| Formula | Space group | Case | Functional | Remark | Calculated Eg^dir [eV] |
|---|---|---|---|---|---|
| Cu3InSe4 (100) | I-42m | slab thickness = 5.6 Å | HSE06 | - | 1.280 |
| AuAsTe (010) | Cm | slab thickness = 6.0 Å | HSE06 | - | 0.566 |
| W2RuSe4 (001) | P-1 | slab thickness = 13.4 Å | GW (G₀W₀@r²SCAN) | - | 1.225 |
| CdSnSCl2 | Cmcm | sheet, 2 layers | LDA | - | 2.346 |
| CaZrP2 | - | (11-20) film, about 9 Å thick (on the ordered crystal's own axes) | BEEF-vdW | doubtful: the gap is so narrow that the bands may be crossed or inverted | 0.099 |
| CsBr3 (caesium tribromide) | R-3m | (11-20) slab, slab thickness = 9.6 Å | LDA | - | 1.645 |
| RbK5P2 (11-20) | P3m1 | slab thickness = 14.1 Å | r²SCAN+D3(BJ)-ATM | - | 0.273 |
| KTe (dipotassium ditelluride) | P6_3/mmc | (11-20) slab, slab thickness = 11.1 Å | HSE06 | - | 1.614 |